First-principles data

We ran r2SCAN+rVV10 on an isolated slab with 6 metal-atom layers built from bulk non-polar Pbcn HfO2 in the (100) orientation (indexing cell 4.9 Å × 5.7 Å × 5.2 Å, H2O uptake of 2 per 30 Å² per side) (remark: not checked against measurements) and found that its average bond distance in metal layer 1 counting inward from the surface (mean of top and bottom) is 2.074 Å, its average bond distance in metal layer 2 counting inward from the surface (mean of top and bottom) is 2.080 Å and its average bond distance in metal layer 3 counting inward from the surface (mean of top and bottom) is 2.081 Å.
We ran r2SCAN+rVV10 on an unsupported (100) nanosheet comprising 5 cationic layers of orthorhombic Pca21-ZrO2 (bare slab, polar direction along c) (remark: not checked against measurements; it may have no barrier to the lower form; only metastable) and found that its average bond distance in metal layer 1 counting inward from the surface (mean of top and bottom) is 2.053 Å, its average bond distance in metal layer 2 counting inward from the surface (mean of top and bottom) is 2.112 Å and its average bond distance in metal layer 3 counting inward from the surface (mean of top and bottom) is 2.123 Å.
We ran r2SCAN+rVV10 on an unsupported (111) nanosheet comprising 8 cationic layers of orthorhombic Pca21-Hf0.5Zr0.5O2 (polar c axis, layer-by-layer Hf/Zr ordering, OH⁻ and H⁺ adsorbed on the positive and negative faces respectively, each at 1 per 45 Å²) (remark: not checked against measurements) and found that its average bond length d_avg in cation layer 1 counted from the face on the positive side of the polarization is 2.141 Å, its average bond length d_avg in cation layer 2 counted from the face on the positive side of the polarization is 2.139 Å, its average bond length d_avg in cation layer 3 counted from the face on the positive side of the polarization is 2.140 Å, its average bond length d_avg in cation layer 4 counted from the face on the positive side of the polarization is 2.139 Å, its average bond length d_avg in cation layer 5 counted from the face on the positive side of the polarization is 2.139 Å and its average bond length d_avg in cation layer 6 counted from the face on the positive side of the polarization is 2.139 Å.